First-principles data

At the a collision-limit estimate on PBE0-D3(BJ) level, the gas-phase reaction BF3(PMe3) → BF3 + PMe3 (remark: not checked against measurements) shows an upper-bound log10 k(p→∞) at 200 °C, with k in s⁻¹ of 9.7, an upper-bound log10 k(p→∞) at 300 °C, with k in s⁻¹ of 11.1 and an upper-bound log10 k(p→∞) at 400 °C, with k in s⁻¹ of 12.1.